{"compound": "OH-terminated α-cristobalite SiO₂(101) with 4.9 single Si-OH groups per nm²", "system": "band of the symmetric C-H stretch of CH3 bonded to C (one mode per cell) at the reacting site after the step O-H* + SiMe3(OEt) → O-SiMe2(OEt)* + CH4, 1.6 nm² per periodic cell", "method": "DFT (PBEsol)", "remark": "not checked against measurements; the product may have lower forms", "out-of-plane IR intensity per cell [km/mol]": 0.3}